BaTm$_2$ZnO$_5$ in Pnma; DFT-r2SCAN; modulus of rigidity (G) 74.9 GPa; Young's modulus (Y) 192 GPa; negative ratio of transverse to axial strain 0.28; theoretical density 8.62 g/cm^3; bulk modulus −V(∂P/∂V) 147 GPa; universal elastic anisotropy index 0.65